DFT results

compound	system	theory	remark	result
Mn3Ir	(0001)-cut slab, approx. thickness 8 Å, Al instead of the outermost Mn	PW91	-	density of states within about 0.2 eV of the Fermi energy 0.919 states/eV per atom
Bi2Sb4Te9	neutral Sb-on-Te antisite (site 3 of 9) in a sheet, 30-atom cell, from the pure elements	PBE+D3(BJ)	doubtful: it includes the strain energy of another functional's geometry	defect formation enthalpy ΔHf 1.1 eV